DFT results

Ti(cyclo[CCHCHCHCH])Cl3 adsorbed on Al-terminated γ-TiAl(110) | rev-vdW-DF2 (remark: this method missed its lab check) | formation energy taking Ti(s), CH<sub>4</sub>(g), HCl(g) and H<sub>2</sub>(g) as the reference states: -0.03 eV
Rh(211) with adsorbed BHOC(CF<sub>3</sub>)(CHC(CF<sub>3</sub>)(O)) | rev-vdW-DF2 (remark: this method missed its lab check; some starts fell apart, so it may be short-lived) | formation energy relative to BH<sub>3</sub>(g), H<sub>2</sub>O(g), CH<sub>4</sub>(g), HF(g) and H<sub>2</sub>(g): 5.55 eV
interstitial O<sub>2</sub> in amorphous Ga-Zn-O (Ga:Zn = 1:5), at a site next to a void, relaxing in charge state 0 to triplet O<sub>2</sub> with one O not bonded to any metal and the other bonded to Zn at 2.38 Å, Fermi level at the CBM, relative to O<sub>2</sub> gas | DD-PBE0 (remark: a learned potential made the glass; not checked against measurements, and a related check on crystals missed; without dispersion; one site in one model) | defect formation energy E^f[X^q] for q = 0: 0.57 eV | defect formation energy E^f[X^q] for q = -1: -1.13 eV
Al(dmap)(CH3) adsorbed on Al-terminated θ-CuAl2(001) precovered with 10.9 O per nm², 1.83 nm² cell, dmap: 1-dimethylamino-2-propoxide | rev-vdW-DF2 (remark: this method missed its lab check on clean surfaces; the surface itself rearranges; the layer rearranges into a lower form than its reference) | formation energy relative to Al(s), CH<sub>4</sub>(g), H<sub>2</sub>O(g), NH<sub>3</sub>(g) and H<sub>2</sub>(g): 1.20 eV
SiH<sub>2</sub>/Mo(110) | rev-vdW-DF2 (remark: this method missed its lab check) | formation energy w.r.t. SiH<sub>4</sub>(g) + H<sub>2</sub>(g): -1.81 eV
Cl on O's site in amorphous InGaZnO4 of low density (5.53 g/cm³), at an O site originally bonded to Ga at 1.81 Å, Ga at 1.90 Å, In at 2.14 Å, Fermi level at the conduction band minimum, against ½Cl2 and ½O2 | r²SCAN (remark: a learned potential made the glass; not checked against measurements; one site in one model) | defect formation energy E^f[X^q] for q = +1: 1.33 eV
Al(N(CH<sub>3</sub>)<sub>2</sub>)F adsorbate on the CoAl(110) slab with a terminating layer of Al and Co | RPBE//rev-vdW-DF2 (remark: the same calculation in rev-vdW-DF2 missed its lab check) | formation energy relative to Al(s), CH<sub>4</sub>(g), NH<sub>3</sub>(g), HF(g) and H<sub>2</sub>(g): -0.36 eV
CH<sub>3</sub>C(C)CC(CH)CH<sub>2</sub>/Ru(10-15) | r2SCAN+rVV10//rev-vdW-DF2 (remark: the same calculation in rev-vdW-DF2 missed its lab check) | formation energy w.r.t. CH<sub>4</sub>(g) + H<sub>2</sub>(g): 6.41 eV
CH2NH2 adsorbed on Co/Si-terminated CoSi(100) | r2SCAN+rVV10//rev-vdW-DF2 (remark: the same calculation in rev-vdW-DF2 missed its lab check; the slab's lower magnetic state isn't used) | reaction energy to form it from the gases CH<sub>4</sub>, NH<sub>3</sub> and H<sub>2</sub>: 0.19 eV
interstitial O in amorphous In-Ga-Zn oxide (In:Ga:Zn = 1:1:4), at a site where it rests at charge 0 as a peroxide ion, with O bonded to Zn at 1.94 Å, Zn at 1.94 Å, In at 2.54 Å, and O bonded to In at 2.12 Å, Zn at 2.21 Å, Fermi level at the conduction band minimum, against ½O2 | HSE (remark: a learned potential made the glass; not checked against measurements, and a related check on crystals missed; a single hole may be bound too weakly; one site in one model; a lower form of another sort isn't counted) | defect formation energy E^f[X^q] for q = -1: 0.37 eV
TaCl<sub>2</sub> on the Si-terminated (10-12) surface of TaSi<sub>2</sub> | r2SCAN+rVV10//rev-vdW-DF2 (remark: the same calculation in rev-vdW-DF2 missed its lab check) | reaction energy of formation from solid tantalum, gaseous HCl and gaseous H<sub>2</sub>: -3.14 eV
Hf(HI)(NH)I3 adsorbed on Hf/N-terminated HfN(100) | rev-vdW-DF2 (remark: this method missed its lab check; the program warned about an electronic state; some starts fell apart, so it may be short-lived) | formation energy taking Hf(s), HI(g), NH<sub>3</sub>(g) and H<sub>2</sub>(g) as the reference states: -9.41 eV
IrOCp adsorbed on Ir(111) | optB88-vdW//rev-vdW-DF2 (remark: the same calculation in rev-vdW-DF2 missed its lab check) | formation energy taking Ir(s), CH<sub>4</sub>(g), H<sub>2</sub>O(g) and H<sub>2</sub>(g) as the reference states: 5.53 eV
interstitial molecular O<sub>2</sub> in amorphous In-Ga-Zn-O with In:Ga:Zn of 2:1:1, at a site beside a void where it rests at charge 0 as a triplet O2 molecule, with O bonded to In at 2.61 Å, and O bonded to Zn at 2.30 Å, Fermi level at the conduction band minimum, against O2 gas | HSE (remark: a learned potential made the glass; not checked against measurements, and a related check on crystals missed; without dispersion; one site in one model) | defect formation energy E^f[X^q] for q = 0: 1.64 eV
NH2 adsorbed on Al-terminated Al3Ta(110) | rev-vdW-DF2 (remark: this method missed its lab check) | formation energy w.r.t. NH<sub>3</sub>(g) + H<sub>2</sub>(g): -1.20 eV
cyclo[C(CH2CH3)(Si)CHCHCHCH] adsorbed on Si-terminated IrSi(011) (axes b < a < c) | optB88-vdW//rev-vdW-DF2 (remark: the same calculation in rev-vdW-DF2 missed its lab check) | reaction energy to form it from the gases CH<sub>4</sub>, SiH<sub>4</sub> and H<sub>2</sub>: 5.29 eV